DFT results

Within PBEsol on r2SCAN geometries, Ta on Ti's site in amorphous Ti47N33O20 (mean over sites) (remark: not checked against measurements; a learned potential made the glass; sites were chosen for an easy hop of the host's atom) is found to have an E_bind to an adjacent Ti vacancy (> 0 for attraction) of 0.10 eV, a barrier to jump into a neighbouring Ti vacancy of 1.31 eV and a vacancy-hop activation energy relative to Ti self-diffusion (migration barrier difference minus binding energy) of 0.16 eV.

Within PBEsol on r2SCAN geometries, Cu_Ti in a-TiB2 (averaged over the different sites) (remark: not checked against measurements; a learned potential made the glass; some hops differ from the host atom's; sites were chosen for an easy hop of the host's atom) is found to have an E_bind to an adjacent Ti vacancy (> 0 for attraction) of 0.05 eV and a vacancy-hop activation energy relative to Ti self-diffusion (migration barrier difference minus binding energy) of -1.30 eV.

Ir_Ti in a-TiB2 (averaged over the different sites) was studied in DFT-r2SCAN (remark: not checked against measurements; a learned potential made the glass; some hops differ from the host atom's; sites were chosen for an easy hop of the host's atom), where its E_bind to an adjacent Ti vacancy (> 0 for attraction) equals 0.04 eV and its vacancy-hop activation energy relative to Ti self-diffusion (migration barrier difference minus binding energy) equals -0.40 eV.

Within RPBE on r2SCAN geometries, Ag on Ti's site in amorphous Ti47N33O20 (mean over sites) (remark: not checked against measurements; a learned potential made the glass; some hops don't start from their lowest state; some hops differ from the host atom's; sites were chosen for an easy hop of the host's atom) is found to have an E_bind to an adjacent Ti vacancy (> 0 for attraction) of 0.21 eV.

Au_Ti in a-Ti42C17N41 (averaged over the different sites) was studied in DFT-r2SCAN (remark: not checked against measurements; a learned potential made the glass; some hops differ from the host atom's; some hops don't start from their lowest state; sites were chosen for an easy hop of the host's atom), where its E_bind to an adjacent Ti vacancy (> 0 for attraction) equals 0.40 eV.

Rh_Ti in a-Ru50Ti50 (averaged over the different sites) was studied in DFT-r2SCAN (remark: not checked against measurements; a learned potential made the glass; only 1 site gave a value; sites were chosen for an easy hop of the host's atom), where its E_bind to an adjacent Ti vacancy (> 0 for attraction) equals 0.09 eV and its barrier to jump into a neighbouring Ti vacancy equals 1.12 eV.

Within DFT-r2SCAN, Al on Ti's site in amorphous TiB2 (mean over sites) (remark: not checked against measurements; a learned potential made the glass; sites were chosen for an easy hop of the host's atom) is found to have an E_bind to an adjacent Ti vacancy (> 0 for attraction) of 0.11 eV.

Si_Ti in a-Ti42Si8N50 (averaged over the different sites) was studied in DFT-r2SCAN (remark: not checked against measurements; a learned potential made the glass; some hops differ from the host atom's; sites were chosen for an easy hop of the host's atom), where its E_bind to an adjacent Ti vacancy (> 0 for attraction) equals 0.28 eV.

Within DFT-r2SCAN, W on Ti's site in amorphous Ti35Al15N50 (mean over sites) (remark: not checked against measurements; a learned potential made the glass; some hops differ from the host atom's; sites were chosen for an easy hop of the host's atom) is found to have an E_bind to an adjacent Ti vacancy (> 0 for attraction) of 0.03 eV and a vacancy-hop activation energy relative to Ti self-diffusion (migration barrier difference minus binding energy) of 0.10 eV.

Cu on Ti's site in amorphous TiSi (mean over sites) was studied in RPBE on r2SCAN geometries (remark: not checked against measurements; a learned potential made the glass; some hops differ from the host atom's; sites were chosen for an easy hop of the host's atom), where its E_bind to an adjacent Ti vacancy (> 0 for attraction) equals -0.08 eV.

Ag_Ti in a-TiSi (averaged over the different sites) was studied in RPBE on r2SCAN geometries (remark: not checked against measurements; a learned potential made the glass; some hops differ from the host atom's; sites were chosen for an easy hop of the host's atom), where its E_bind to an adjacent Ti vacancy (> 0 for attraction) equals 0.09 eV.

Rh_Ti in a-TiB2 (averaged over the different sites) was studied in DFT-r2SCAN (remark: not checked against measurements; a learned potential made the glass; some hops differ from the host atom's; sites were chosen for an easy hop of the host's atom), where its E_bind to an adjacent Ti vacancy (> 0 for attraction) equals -0.01 eV and its vacancy-hop activation energy relative to Ti self-diffusion (migration barrier difference minus binding energy) equals -0.41 eV.

Within RPBE on r2SCAN geometries, Mo_Ti in a-TiB2 (averaged over the different sites) (remark: not checked against measurements; a learned potential made the glass; some hops differ from the host atom's; sites were chosen for an easy hop of the host's atom) is found to have an E_bind to an adjacent Ti vacancy (> 0 for attraction) of 0.01 eV and a vacancy-hop activation energy relative to Ti self-diffusion (migration barrier difference minus binding energy) of 0.68 eV.

W_Ti in a-Ti42C17N41 (averaged over the different sites) was studied in RPBE on r2SCAN geometries (remark: not checked against measurements; a learned potential made the glass; sites were chosen for an easy hop of the host's atom), where its E_bind to an adjacent Ti vacancy (> 0 for attraction) equals 0.12 eV, its barrier to jump into a neighbouring Ti vacancy equals 2.04 eV and its vacancy-hop activation energy relative to Ti self-diffusion (migration barrier difference minus binding energy) equals 0.59 eV.

Within RPBE on r2SCAN geometries, V substituting for Ti in amorphous Ti42C17N41 (averaged over the different sites) (remark: not checked against measurements; a learned potential made the glass; sites were chosen for an easy hop of the host's atom) is found to have an E_bind to an adjacent Ti vacancy (> 0 for attraction) of 0.10 eV, a barrier to jump into a neighbouring Ti vacancy of 1.59 eV and a vacancy-hop activation energy relative to Ti self-diffusion (migration barrier difference minus binding energy) of 0.16 eV.

Nb_Ti in a-TiN (averaged over the different sites) was studied in RPBE on r2SCAN geometries (remark: not checked against measurements; a learned potential made the glass; only 2 sites gave a value; sites were chosen for an easy hop of the host's atom), where its E_bind to an adjacent Ti vacancy (> 0 for attraction) equals 0.03 eV and its vacancy-hop activation energy relative to Ti self-diffusion (migration barrier difference minus binding energy) equals 0.50 eV.

Within PBEsol on r2SCAN geometries, Re_Ti in a-Ti42C17N41 (averaged over the different sites) (remark: not checked against measurements; a learned potential made the glass; sites were chosen for an easy hop of the host's atom) is found to have an E_bind to an adjacent Ti vacancy (> 0 for attraction) of 0.17 eV, a barrier to jump into a neighbouring Ti vacancy of 2.12 eV and a vacancy-hop activation energy relative to Ti self-diffusion (migration barrier difference minus binding energy) of 0.57 eV.

Within PBEsol on r2SCAN geometries, La_Ti in a-TiN (averaged over the different sites) (remark: not checked against measurements; a learned potential made the glass; some hops differ from the host atom's; sites were chosen for an easy hop of the host's atom) is found to have an E_bind to an adjacent Ti vacancy (> 0 for attraction) of 0.65 eV and a vacancy-hop activation energy relative to Ti self-diffusion (migration barrier difference minus binding energy) of -1.27 eV.

Within RPBE on r2SCAN geometries, Nb_Ti in a-Ti42C17N41 (averaged over the different sites) (remark: not checked against measurements; a learned potential made the glass; sites were chosen for an easy hop of the host's atom) is found to have an E_bind to an adjacent Ti vacancy (> 0 for attraction) of 0.06 eV, a barrier to jump into a neighbouring Ti vacancy of 1.73 eV and a vacancy-hop activation energy relative to Ti self-diffusion (migration barrier difference minus binding energy) of 0.34 eV.

Mo on Ti's site in amorphous TiN (mean over sites) was studied in PBEsol on r2SCAN geometries (remark: not checked against measurements; a learned potential made the glass; sites were chosen for an easy hop of the host's atom), where its E_bind to an adjacent Ti vacancy (> 0 for attraction) equals -0.05 eV.

Ir_Ti in a-Ru50Ti50 (averaged over the different sites) was studied in RPBE on r2SCAN geometries (remark: not checked against measurements; a learned potential made the glass; only 1 site gave a value; sites were chosen for an easy hop of the host's atom), where its E_bind to an adjacent Ti vacancy (> 0 for attraction) equals 0.05 eV and its barrier to jump into a neighbouring Ti vacancy equals 1.35 eV.

Within PBEsol on r2SCAN geometries, W on Ti's site in amorphous Ti38B25N37 (mean over sites) (remark: not checked against measurements; a learned potential made the glass; sites were chosen for an easy hop of the host's atom) is found to have an E_bind to an adjacent Ti vacancy (> 0 for attraction) of -0.10 eV.

K on Ti's site in amorphous Ti42C17N41 (mean over sites) was studied in RPBE on r2SCAN geometries (remark: not checked against measurements; a learned potential made the glass; some hops differ from the host atom's; only 2 sites gave a value; sites were chosen for an easy hop of the host's atom), where its E_bind to an adjacent Ti vacancy (> 0 for attraction) equals 1.50 eV.

Ta on Ti's site in amorphous Ti42Si8N50 (mean over sites) was studied in RPBE on r2SCAN geometries (remark: not checked against measurements; a learned potential made the glass; sites were chosen for an easy hop of the host's atom), where its E_bind to an adjacent Ti vacancy (> 0 for attraction) equals 0.10 eV and its barrier to jump into a neighbouring Ti vacancy equals 1.30 eV.

Ir on Ti's site in amorphous Ti47N33O20 (mean over sites) was studied in DFT-r2SCAN (remark: not checked against measurements; a learned potential made the glass; some hops don't start from their lowest state; sites were chosen for an easy hop of the host's atom), where its E_bind to an adjacent Ti vacancy (> 0 for attraction) equals -0.28 eV, its barrier to jump into a neighbouring Ti vacancy equals 1.23 eV and its vacancy-hop activation energy relative to Ti self-diffusion (migration barrier difference minus binding energy) equals 0.57 eV.

Within PBEsol on r2SCAN geometries, Pd on Ti's site in amorphous Ti42C17N41 (mean over sites) (remark: not checked against measurements; a learned potential made the glass; some hops differ from the host atom's; sites were chosen for an easy hop of the host's atom) is found to have an E_bind to an adjacent Ti vacancy (> 0 for attraction) of -0.07 eV.

Within PBEsol on r2SCAN geometries, Ru_Ti in a-Ti47N33O20 (averaged over the different sites) (remark: not checked against measurements; a learned potential made the glass; sites were chosen for an easy hop of the host's atom) is found to have an E_bind to an adjacent Ti vacancy (> 0 for attraction) of -0.35 eV, a barrier to jump into a neighbouring Ti vacancy of 1.16 eV and a vacancy-hop activation energy relative to Ti self-diffusion (migration barrier difference minus binding energy) of 0.46 eV.

Si_Ti in a-Ti38B25N37 (averaged over the different sites) was studied in RPBE on r2SCAN geometries (remark: not checked against measurements; a learned potential made the glass; some hops don't start from their lowest state; sites were chosen for an easy hop of the host's atom), where its E_bind to an adjacent Ti vacancy (> 0 for attraction) equals 0.34 eV, its barrier to jump into a neighbouring Ti vacancy equals 0.94 eV and its vacancy-hop activation energy relative to Ti self-diffusion (migration barrier difference minus binding energy) equals -0.56 eV.

Within RPBE on r2SCAN geometries, Al_Ti in a-Ti42C17N41 (averaged over the different sites) (remark: not checked against measurements; a learned potential made the glass; sites were chosen for an easy hop of the host's atom) is found to have an E_bind to an adjacent Ti vacancy (> 0 for attraction) of 0.06 eV, a barrier to jump into a neighbouring Ti vacancy of 0.81 eV and a vacancy-hop activation energy relative to Ti self-diffusion (migration barrier difference minus binding energy) of -0.75 eV.

Zr_Ti in a-TiN (averaged over the different sites) was studied in RPBE on r2SCAN geometries (remark: not checked against measurements; a learned potential made the glass; sites were chosen for an easy hop of the host's atom), where its E_bind to an adjacent Ti vacancy (> 0 for attraction) equals 0.15 eV, its barrier to jump into a neighbouring Ti vacancy equals 1.39 eV and its vacancy-hop activation energy relative to Ti self-diffusion (migration barrier difference minus binding energy) equals 0.07 eV.

Cu_Ti in a-Ti42Si8N50 (averaged over the different sites) was studied in DFT-r2SCAN (remark: not checked against measurements; a learned potential made the glass; some hops differ from the host atom's; sites were chosen for an easy hop of the host's atom), where its E_bind to an adjacent Ti vacancy (> 0 for attraction) equals 0.13 eV.

Within DFT-r2SCAN, Ag_Ti in a-Ti42C17N41 (averaged over the different sites) (remark: not checked against measurements; a learned potential made the glass; some hops differ from the host atom's; only 2 sites gave a value; sites were chosen for an easy hop of the host's atom) is found to have an E_bind to an adjacent Ti vacancy (> 0 for attraction) of 0.83 eV.